monoclinic SbO2F [Cc, #9], at 600 K by DFT (r2SCAN) -> cutoff frequency for 50% of the phonon heat transport 77 1/cm, cutoff frequency for 90% of the phonon heat transport 144 1/cm